First-principles data

Within r2SCAN+rVV10, tetragonal Nb5Se4 (space group I4/m) is found to have a plasma frequency along a of 2.80 eV, a plasma frequency along b of 2.80 eV, a plasma frequency along c of 3.68 eV and a highest plasma frequency of any direction of 3.68 eV.
Within r2SCAN+rVV10, the (001) face of tetragonal (H3O)2TiF6 (space group P4_12_12) is found to have an ionization potential of 9.81 eV.
Within HSE06, orthorhombic BaCu(PO4)F (space group P2_12_12_1) (temperature: 300) is found to have a share of the heat-carrying phonons' scattering that is by four-phonon collisions at 300 K by the Boltzmann equation in HSE06 of 11.8 % and a free path beyond which half of the heat is carried at 300 K by the Boltzmann equation in HSE06 of 15.9 nm.
trigonal BaMn2Bi2 (space group P-3m1) was studied in Boltzmann equation in r2SCAN, where its share of the lattice thermal conductivity that is tunnelling between modes at 300 K by the Boltzmann equation in r2SCAN equals 1.07 % and its mean width of the phonons, as a share of their frequency, at 300 K by the Boltzmann equation in r2SCAN equals 1.17 %.
Within r²SCAN, cubic Ca4Al6O12Te (space group I-43m) is found to have a density of 2.77 g/cm³, an energy above competing phases of -5 meV/atom and a cohesive energy of 6.09 eV/atom.
Within r2SCAN with independent particles and HSE06's gap, where absorption reaches 1 per μm, monoclinic BiO2 (space group C2/c) (remark: by direct transitions alone, 0.16 eV above the indirect gap) is found to have a photon energy at which absorption reaches 1 per μm of 2.41 eV.
Within r²SCAN, tetragonal AgMgGaTe3 (space group I-42d) is found to have a shear modulus of 16 GPa and a Young's modulus of 42 GPa.
K2AuBi (space group Cmcm) was studied in MPB, on r2SCAN+rVV10 with the gap of HSE06, where its shortest wavelength at which a waveguide's dispersion is anomalous equals 982 nm.
Within r2SCAN+rVV10, monoclinic CdSnSbAs (space group Cc) is found to have a volume of 31.0 Å³/atom.
Within r²SCAN, the (001) face of tetragonal AgIn2AsS2 (space group I-4m2) (remark: may be polar) is found to have a surface energy of 0.96 J/m2.
Within r2SCAN+U, orthorhombic Mg2CoV2O8 (space group Cmce) is found to have a mean linear thermal expansion at 300 K in the full quasi-harmonic approximation by r2SCAN+U of 8.4 10⁻⁶/K and a share of the positive part of the expansion at 300 K that modes with a negative Grüneisen parameter cancel, by r2SCAN+U of 0.00 %.
Within r2SCAN+rVV10, Sc3Si2 (space group P4/mbm) is found to have a formation energy of -0.79 eV/atom.
Within Boltzmann equation in r2SCAN, rhombohedral Sc3InSe6 (space group R3) is found to have a share of the lattice thermal conductivity that is tunnelling between modes at 300 K by the Boltzmann equation in r2SCAN of 12.00 %, a ratio of the best direction's lattice thermal conductivity to the worst's at 300 K by the Boltzmann equation in r2SCAN of 1.30, a lattice thermal conductivity in its worst direction at 300 K by the Boltzmann equation in r2SCAN of 1.69 W/(m K), a mean width of the phonons, as a share of their frequency, at 300 K by the Boltzmann equation in r2SCAN of 2.40 % and a mean lattice thermal conductivity in r2SCAN at 300 K of 1.86 W/(m K).
MnCo4Ga5 (space group P4/mmm) (j: 0.2, double counting: fixed, bands: r2scan, kelvin: 600) was studied in r2SCAN+DMFT at 600 K with J = 0.2 eV and a fixed double counting, where its resistivity's change with a tenth of the assumed scattering rate equals 70 %.
tetragonal TlAsO4 (space group I4_1/a) was studied in r2SCAN+rVV10, where its bulk modulus equals 140 GPa.
Within r²SCAN, the (10-14) surface of YTaC2 (space group R-3m) is found to have a surface energy of 1.31 J/m2.
rhombohedral Sr2CuGa (space group R3m) was studied in r²SCAN, where its product of λ and the phonons' mean square energy in r2SCAN, with any correction for spin-orbit coupling equals 51 meV² and its logarithmic mean energy of the phonons that couple in r2SCAN, with any correction for spin-orbit coupling equals 9.5 meV.
Within PBEsol, the (041) face of orthorhombic Sc3Co2Ge3 (space group Cmcm) (spin-restricted) is found to have a surface energy of 1.44 J/m2.
AgCrF6 (space group P-1) was studied in r²SCAN, where its formation energy equals -2.22 eV/atom.
tetragonal SiO2 (space group I-42d) was studied in Kwant, on bands from HSE06 with spin-orbit coupling (remark: or less), where its peak forward tunnelling current equals -6 log₁₀ of A/cm² and its tunnelling current at a reverse bias of 0.3 V equals -6 log₁₀ of A/cm².
Within r²SCAN, the (111) face of orthorhombic MoCr3 (space group Cmcm) is found to have a work function of 4.13 eV.
monoclinic K3BAs2 (space group C2/c) was studied in r²SCAN, where its shear modulus equals 8 GPa and its Young's modulus equals 21 GPa.
K2NaInSb2 (space group Cmce) was studied in HSE06, where its lattice thermal conductivity along a at 300 K by the Boltzmann equation in HSE06 equals 1.49 W/(m K), its lattice thermal conductivity along b at 300 K by the Boltzmann equation in HSE06 equals 0.68 W/(m K), its lattice thermal conductivity along c at 300 K by the Boltzmann equation in HSE06 equals 1.44 W/(m K), its free path beyond which half of the heat is carried at 300 K by the Boltzmann equation in HSE06 equals 21.0 nm, its mean lattice thermal conductivity with one isotope of each element at 300 K by the Boltzmann equation in HSE06 equals 1.20 W/(m K) and its share of the heat-carrying phonons' scattering that is by four-phonon collisions at 300 K by the Boltzmann equation in HSE06 equals 8.3 %.
orthorhombic TiNbO4 (space group Cmmm) was studied in PBEsol, where its shear modulus equals 98 GPa and its Young's modulus equals 258 GPa.
Within phonons alone in r2SCAN, at 300 K, Zr6Co2N (space group P21/c) is found to have a mean free path of electrons at 300 K in r2SCAN of 1.7 nm.
Within r2SCAN+U, triclinic Mn3Fe4(PO4)6 (space group P-1) is found to have a shear modulus of 54.5 GPa and a Young's modulus of 142 GPa.
Within HSE06+D3, Hg4ZnSe5 (space group R3m) is found to have a volume of 26.9 Å³/atom.
Within rev-vdW-DF2, orthorhombic Sr2O(CN2) (space group Ibam) is found to have a volume of 16.2 Å³/atom.
Within r2SCAN+rVV10, rhombohedral Bi2Sb2Te3 (space group R-3m) is found to have a shear modulus of 20 GPa and a Young's modulus of 51 GPa.
tetragonal Fe2GeSi (space group P4/mmm) was studied in r2SCAN+rVV10, where its ratio of the second-greatest to the greatest of the three principal plasma energies equals 1, its share of sunlight that a flat surface absorbs equals 48 %, its transmittance of daylight through a film 10 nm thick equals 22 %, its plasmonic quality −ε1/ε2 at 633 nm equals 0.00, its reflectance at 633 nm equals 54 % and its contrast of the reflectance between polarisations at 633 nm equals 0 points.
Within isotropic Eliashberg theory in r2SCAN, tetragonal LiZr3In4 (space group P4/mmm) is found to have a superconducting temperature by isotropic Eliashberg theory of 0.0 K.
Within r2SCAN+rVV10, V8O (space group C2/m) is found to have a shear modulus of 79 GPa and a Young's modulus of 210 GPa.